Simulation summary

| Compound | Functional | Remark | log10(k_f/s⁻¹) at 200 °C | log10(k_f/s⁻¹) at 300 °C | log10(k_f/s⁻¹) at 400 °C | log10 of the reverse reaction rate per site in s⁻¹ at unit coverages and 300 °C |
|---|---|---|---|---|---|---|
| reaction Ir(cyclo[CCH2CH2CHCHCH2CH2CH])(Cp)* → Ir(Cp)* + cyclo[CCH2CH2CHCHCH2CH2CH]* on Ir(211) | harmonic transition-state theory on r2SCAN+rVV10//rev-vdW-DF2 | the same calculation in rev-vdW-DF2 missed its lab check on barriers; the barrier may be far too high, as the path may not begin at the reactant's lowest pose | 5.2 | 6.6 | 7.7 | -2.3 |
| Rh(CH2CHCHCH2)(ads) → Rh(ads) + CH2CHCHCH2(ads) on Rh(100) | harmonic transition-state theory on rev-vdW-DF2 | this method missed its lab check on barriers | 9.5 | 10.1 | 10.4 | 8.8 |